We ran r2SCAN+rVV10 on CsRbAuAs (P21/m, #11) and found that its valence-band separation Ev1 − Ev2 is 0.74 eV.
We ran r2SCAN on CsSrScF6 (Imma, #74) and found that its valence-band separation Ev1 − Ev2 is 0.01 eV.
When Na2ThBr6 (Pnnm, #58) is calculated with r2SCAN+rVV10, the valence-band separation Ev1 − Ev2 is 0.00 eV.
We ran r2SCAN+rVV10 on Cs5BiO4F2 (Amm2, #38) and found that its valence-band separation Ev1 − Ev2 is 0.02 eV.